Calculated properties

We ran PBE0 on Ba on Hf's site next to In on Hf's site in monoclinic HfO2 [P21/c] (remark: the host may rearrange around Ba_Hf–In_Hf(-1); the host may rearrange around Ba_Hf(0)) and found that its binding energy Eb (> 0 is attractive) for (Ba(Hf)-In(Hf))[-] from Ba(Hf)[0] + In(Hf)[-] is 0.92 eV.